At the r2SCAN level, an O atom (bonded to 2 Ga and 1 Zn; 2.70 Å from the defect) at an O vacancy holding two H (charge +2; as one H on metal and a hydroxyl; the missing O was bonded to 1 In and 2 Ga; nearest metals Ga at 2.0 Å, In at 2.0 Å, Ga at 2.5 Å, Zn at 3.5 Å and Ga at 3.5 Å) in amorphous mixed oxide of indium, gallium and zinc in the atomic proportions 2:3:1 (remark: such values missed their lab check; a learned potential made the glass) shows an electric quadrupole coupling constant C_Q of the O-17 nucleus of 4.81 MHz and an EFG asymmetry parameter η of 0.48. According to HSE06 on r2SCAN geometries, an O atom (neighbours Zn at 1.86 Å (which has 3 O), Zn at 1.90 Å (4 O), In at 2.16 Å (6 O); 2.95 Å from the defect) at an O vacancy holding one H (charge -1; as H on metal; the missing O was bonded to 1 In and 2 Ga; nearest metals Ga at 1.6 Å, Ga at 1.8 Å, In at 2.3 Å, Zn at 3.2 Å and Zn at 3.2 Å) in amorphous InGaZnO4 with a low mass density of 4.75 g cm⁻³ (remark: such values missed their lab check; a learned potential made the glass; metals trap two of the electrons, and in HSE06 such forms are almost never as stable as charge +1) has an electric quadrupole coupling constant C_Q of the O-17 nucleus of -2.21 MHz and an EFG asymmetry parameter η of 0.71. According to r2SCAN, an O atom (neighbours In at 2.13 Å (which has 6 O), In at 2.16 Å (5 O), In at 2.16 Å (6 O), In at 2.23 Å (5 O); 2.61 Å from the defect) at interstitial H (charge -1; as H on metal; nearest metals In at 1.8 Å, In at 2.1 Å, In at 2.8 Å, In at 2.8 Å and In at 2.8 Å) in amorphous mixed oxide of indium, gallium and zinc in the atomic proportions 10:1:1 (remark: such values missed their lab check; a learned potential made the glass; usually not the lowest form at this charge) has an electric quadrupole coupling constant C_Q of the O-17 nucleus of -1.39 MHz and an EFG asymmetry parameter η of 0.50. According to r2SCAN, an O atom (bonded to 3 Ga; 2.56 Å from the defect) at interstitial H (charge +1; as a hydroxyl; nearest metals In at 2.7 Å, Ga at 2.9 Å, In at 2.9 Å, Ga at 3.2 Å and Ga at 3.3 Å) in amorphous mixed oxide of indium, gallium and zinc in the atomic proportions 1:2:1 (remark: such values missed their lab check; a learned potential made the glass; includes a lasting rearrangement of the glass) has an electric quadrupole coupling constant C_Q of the O-17 nucleus of 5.39 MHz and an EFG asymmetry parameter η of 0.07.